DFT results

β-Si3N4(0001) with 6.0 × 10¹⁴ cm⁻² OH and 6.0 × 10¹⁴ cm⁻² NH, reaction OH* + aniline → NHPh* + H2O, lateral cell area: 1.50 nm² / ωB97M-V//r²SCAN+rVV10 with a CCSD(T) cluster correction (remark: r2SCAN+rVV10 missed its lab check on barriers; the slab has a lower form) / transition-state energy (relative to the separated reactants) 1.88 eV
hydroxylated monoclinic ZrO2(-111) facet bearing 4.5 bridging OH groups per square nanometer, reaction Ru(tmm)(CO)3 → Ru(tmm)(CO)2* + CO (Ru(tmm)(CO)3 = tricarbonyl(trimethylenemethane)ruthenium) at a full inhibitor layer of acetic acid (bound by AcOH + OH* → C2H3O2* + H2O; 4.5 per nm²), lateral cell area: 1.33 nm² / rev-vdW-DF2//r²SCAN+rVV10 (remark: not checked against measurements; from a constrained structure, not a true saddle) / transition-state energy (relative to the separated reactants) 3.05 eV / activation barrier (from the adsorbed state) 3.64 eV / shift of the transition-state energy by the inhibitor (inhibited less uninhibited surface, each at its best site) 2.13 eV